First-principles data

Compound  Symmetry  System  Method  Result
Sn4Pt4Ba3  I-43m, no. 217  -  DFT-PBEsol  density of states within about 0.4 eV of the Fermi level 0.617 states/eV per atom; shear modulus (Hill average) 12.51 GPa; Young's modulus (Hill average) 35.60 GPa; elastic constant C11 114.0 GPa; elastic constant C12 57.69 GPa; elastic constant C44 6.76 GPa
(110) MoP surface  I41md, no. 109  5.6 Å slab  DFT-HSE06  work function 4.46 eV